Calculated properties

When W adatom on bare TiN(111), Ti-terminated is calculated with RPBE (remark: the same calculation in r2SCAN+rVV10 missed its lab check on metal adatoms; the program warned about an electronic state; the slab's magnetism may be an artefact), the adsorption energy from the free atom (negative if bound) is -5.095 eV.

When a single Cu adatom on Au(111) under 3% of biaxial tension is calculated with r2SCAN+rVV10 (remark: this method missed its lab check on metal adatoms), the adsorption energy from the free atom (negative if bound) is -3.203 eV.

We ran HSE06+D3(BJ)//r2SCAN+rVV10 on a single Os adatom on bare InP(110) (remark: the same calculation in r2SCAN+rVV10 missed its lab check on metal adatoms; the adatom is metastable, as it's lower once it enters or rearranges the surface) and found that its adsorption energy from the free atom (negative if bound) is -3.532 eV.

We ran GGA-PBEsol on a single Mn adatom on Cu(100) under 1.5% of biaxial tension (remark: the same calculation in r2SCAN+rVV10 missed its lab check on metal adatoms) and found that its adsorption energy from the free atom (negative if bound) is -3.079 eV.

When a single Ag adatom on monolayer 1T-PtS2 is calculated with r2SCAN+rVV10 (remark: this method missed its lab check on metal adatoms; may depend on the cell and k-mesh), the adsorption energy from the free atom (negative if bound) is -1.397 eV.

We ran r2SCAN+rVV10 on a single Ti atom adsorbed on Pt(111) at a biaxial strain of −3% (remark: this method missed its lab check on metal adatoms; the program warned about an electronic state) and found that its adsorption energy from the free atom (negative if bound) is -6.485 eV.

We ran GGA-PBEsol on a Zr monomer on Pd(100) (remark: the same calculation in r2SCAN+rVV10 missed its lab check on metal adatoms) and found that its adsorption energy from the free atom (negative if bound) is -8.865 eV.

We ran r2SCAN+rVV10 on an Y monomer on Hf(0001) (remark: this method missed its lab check on metal adatoms; the slab's magnetism may be an artefact) and found that its adsorption energy from the free atom (negative if bound) is -4.628 eV.

We ran RPBE on an Ir monomer on Ag(110) (remark: the same calculation in r2SCAN+rVV10 missed its lab check on metal adatoms; the adatom is metastable, as it's lower once it enters or rearranges the surface; functionals disagree on its spin) and found that its adsorption energy from the free atom (negative if bound) is -3.620 eV.

When an isolated Mo adatom on Al(111) whose top layer contains Mn at a fraction of 1/4 is calculated with r2SCAN+rVV10 (remark: this method missed its lab check on metal adatoms; the adatom is metastable, as it's lower once it enters or rearranges the surface; the adatom is partly embedded, or the surface buckles under it; the added element's arrangement is assumed), the adsorption energy from the free atom (negative if bound) is -3.655 eV.

When an isolated Ge adatom on F-passivated Si(111) with one F per top-layer Si atom is calculated with rev-vdW-DF2 (remark: not checked against measurements; the adatom is metastable, as it's lower once it enters or rearranges the surface; an idealized termination), the adsorption energy from the free atom (negative if bound) is -0.963 eV.

When a single Na adatom on monolayer h-BN is calculated with HSE06+D3(BJ)//r2SCAN+rVV10 (remark: the same calculation in r2SCAN+rVV10 missed its lab check on metal adatoms), the adsorption energy from the free atom (negative if bound) is -0.313 eV.

When a single Ga adatom on bare θ-TaN(0001), ending in Ta is calculated with rev-vdW-DF2 (remark: the same calculation in r2SCAN+rVV10 missed its lab check on metal adatoms), the adsorption energy from the free atom (negative if bound) is -3.389 eV.

When one adsorbed P atom on the bare (100) surface of MgO is calculated with r2SCAN+rVV10 (remark: not checked against measurements), the adsorption energy from the free atom (negative if bound) is -1.298 eV.

We ran GGA-PBEsol on a B monomer on Ir(100) (remark: not checked against measurements) and found that its adsorption energy from the free atom (negative if bound) is -8.199 eV.

When a V monomer on Ti(0001) is calculated with RPBE (remark: the same calculation in r2SCAN+rVV10 missed its lab check on metal adatoms), the adsorption energy from the free atom (negative if bound) is -3.860 eV.

We ran GGA-PBEsol on a single Os adatom on monolayer MoSe2 (remark: the same calculation in r2SCAN+rVV10 missed its lab check on metal adatoms; the adatom is metastable, as it's lower once it enters or rearranges the surface) and found that its adsorption energy from the free atom (negative if bound) is -3.343 eV.

We ran RPBE on an Au monomer on W(100) (remark: the same calculation in r2SCAN+rVV10 missed its lab check on metal adatoms) and found that its adsorption energy from the free atom (negative if bound) is -3.531 eV.

When a single Mn adatom on Ni(111) under 1.5% of biaxial compression is calculated with r2SCAN+rVV10 (remark: this method missed its lab check on metal adatoms), the adsorption energy from the free atom (negative if bound) is -3.421 eV.

When a single W adatom on a single pseudomorphic layer of Ru on Ta(110) is calculated with r2SCAN+rVV10 (remark: this method missed its lab check on metal adatoms; a lower site may have been missed; the adatom is metastable, as it's lower once it enters or rearranges the surface; the adatom is partly embedded, or the surface buckles under it; the slab's magnetism may be an artefact; the clean slab's structure differs between functionals; the added element's arrangement is assumed), the adsorption energy from the free atom (negative if bound) is -7.147 eV.

We ran GGA-PBEsol on a Cl monomer on Rh(110) (remark: not checked against measurements) and found that its adsorption energy from the free atom (negative if bound) is -3.916 eV.

We ran r2SCAN+rVV10 on Au₁ on 3% biaxially strained (tensile) monolayer MoS2 (remark: this method missed its lab check on metal adatoms) and found that its adsorption energy from the free atom (negative if bound) is -1.064 eV.